We ran r²SCAN+rVV10 on Ca2TiNbO6 (P21/c) and found that its bulk elastic modulus is 188 GPa. We ran DFT-r2SCAN on CuCsPSe3 (P21/c) and found that its heat of formation is -0.64 eV/atom. When PtIrRe6 (P-6m2) is calculated with DFT-r2SCAN, the reflectivity at 58.4 nm (TDDFT) is 42.5 %, the reflectivity at 30.4 nm (TDDFT) is 0.63 %, the TD-DFT optical penetration depth δp at λ = 58.4 nm is 3.8 nm and the TD-DFT optical penetration depth δp at λ = 30.4 nm is 25.7 nm. We ran DFT-HSE06 on LaMnAsO6 (P312) and found that its computed minimum direct band gap is 4.47 eV. We ran r²SCAN+U on CuNd2O4 (Cmce) and found that its heat of formation is -2.85 eV/atom. We ran DFT-r2SCAN on a Be3SiAs2Se2(118) slab (P-4m2) and found that its ionisation energy is 5.70 eV. When tetragonal SiS2 (I-42d) (bands: hse06, direction: fastest, kelvin: 300, field: 20, length: 50) is calculated with ensemble Monte Carlo (on r²SCAN's valleys corrected by HSE06), the maximum electron drift velocity is 1.27 10⁷ cm/s, the electric field to reach 90% of the maximum electron drift velocity is 110 kV/cm, the electron velocity roll-off from the peak field Ep to 2E_p is 16 %, the electron drift velocity under an applied field of 20 kV/cm is 0.37 10⁷ cm/s, the electron ⟨E⟩ at 20 kV/cm is 0.043 eV and the mean electron velocity over the first 50 nm of travel (E = 20 kV/cm) is 0.34 10⁷ cm/s. When MoWV4Sn2Sr2O22 (P1) is calculated with DD-RSH-CAM with spin-orbit coupling, the computed E_gap is 5.53 eV. We ran DFT-HSE06 on ZrLu4Ge2O12 (C2/m) and found that its heat of formation is -3.10 eV/atom. We ran r²SCAN+U, an upper bound on TiMnBi2O6 (R3) and found that its polarisation reversal barrier is 76.2 meV per atom. When In5NaTe6 (P-3m1) (spin-orbit: if heavy) is calculated with the Boltzmann equation for a metal (on r²SCAN's electron-phonon coupling, with PBEsol's spin-orbit correction), the phonon contribution to the electrical resistivity at 300 K at the r2SCAN level, with any spin-orbit coupling (SOC) correction included is 48.79 μΩ cm, the electron-phonon resistivity at 300 K along the direction of highest conductivity is 34.17 μΩ cm, the maximum-to-minimum directional resistivity ratio is 9.87, the r2SCAN electron mean free path at 300 K, including any spin-orbit correction is 5.1 nm, the electron transport relaxation time τtr at 300 K (Drude model, r2SCAN, incl. any SOC correction) is 5.9 fs and the 300 K resistivity of 8-nm-wide square nanowires from r2SCAN, corrected for spin-orbit interaction where applicable is 47.6 μΩ cm. We ran Meep, on r²SCAN with the gap of HSE06 on Be9Co2Si (P-4m2) and found that its 365 nm extinction ratio as a wire-grid polarizer is 50.4 dB and its optical transmission through the wire-grid polarizer (WGP) at 365 nm is 59 %. We ran DFT-PBEsol on a Rh2CaSi2(103) slab (I4/mmm) and found that its surface energy is 1.55 J m-2. We ran DFT-r2SCAN on Ni3CaO5 (P21/m) and found that its rigidity modulus is 78 GPa and its modulus of elasticity in tension is 200 GPa. When V3Ga2O8 (C2/c) is calculated with r²SCAN+U (remark: the magnetic order is undecided), the maximum atomic magnetic moment μ_max is 1.48 μB, the net magnetization is 0.08 T and the energy of the lowest non-ferromagnetic order relative to the ferromagnetic state is -22 meV per magnetic atom. We ran the bands' velocities (r²SCAN, with PBEsol's spin-orbit correction) on AgPtMg2 (Fm-3m) (spin-orbit: if heavy) and found that its r2SCAN plasma frequency is 7.43 eV. When a tetragonal GeP(301) slab is calculated with DFT-r2SCAN, the surface energy is 0.34 J m-2. When ordered Sn0.75Ge0.25S (R3) is calculated with r²SCANh, the static dielectric constant is 18.9. When a Be3Re(100) slab (Pm-3m) is calculated with DFT-PBEsol, the surface energy is 2.62 J m-2. When Mg3K6H4F8 (I-4m2) is calculated with DFT-r2SCAN, the computed minimum direct band gap is 4.26 eV. When Tc2TaTi (Fm-3m) is calculated with DFT-r2SCAN, the bulk elastic modulus is 244 GPa. We ran DFT-HSE06 on ThMo6S8 (R-3) and found that its computed E_gap is 1.40 eV. When BiMg2BaSb (P2/m) is calculated with a thermal average over PBEsol's bands (fitted to HSE06's, with spin-orbit coupling), the electron conductivity effective mass (HSE06) is 0.402 m0. We ran DFT-r2SCAN on In3TlS3 (Pnnm) and found that its heat of formation is -0.63 eV/atom. We ran DFT-r2SCAN on Cr2N (P21/c) and found that its maximum atomic magnetic moment μ_max is 2.11 μB, its net magnetization is 0.00 T, its spin polarization ratio at the Fermi energy (absolute value) is 0.00 % and its energy of the lowest non-ferromagnetic order relative to the ferromagnetic state is -303 meV per magnetic atom. When HfTi2N3 (P-3m1) is calculated with DFT-r2SCAN, the computed E_gap is 0.00 eV. When Ti3MoZn (I4mm) is calculated with DFT-r2SCAN, the volume per atom is 16.0 Å3/atom. When CuBSe2 (P-4m2) is calculated with DFT-r2SCAN, the heat of formation is -0.09 eV/atom. When NaSiB3 (Pnma) (temperature: 300, bands: hse06, carriers: electrons, doping: 19) is calculated with strained cells' levels (r²SCAN, without spin-orbit coupling), the electron DP constant is 2.1 eV. We ran DFT-r2SCAN on BiDy3O3 (P-1) and found that its D_calc is 8.48 g/cm³ and its energy above the convex hull of competing phases is -11 meV per atom. When TiNpU (P-6m2) is calculated with DFT-r2SCAN, the magnetic moment per atom is 0.00 Bohr magnetons per atom. We ran DFT-r2SCAN on Ta2N (Pnnm) and found that its magnetic moment per atom is 0.00 Bohr magnetons per atom.